Computed values

Within r2SCAN meta-GGA, Y2HfPt2 (space group P4/mbm) is found to have a mean Bader charge (Y) of 1.65 e, a mean Bader charge (Hf) of 0.94 e and a mean Bader charge (Pt) of -2.12 e.

CsHg2I6Na (space group R-3, No. 148) was studied in r2SCAN+rVV10, where its mean Bader charge (Cs) equals 0.84 e, its mean Bader charge (Na) equals 0.86 e, its mean Bader charge (Hg) equals 0.46 e and its mean Bader charge (I) equals -0.44 e.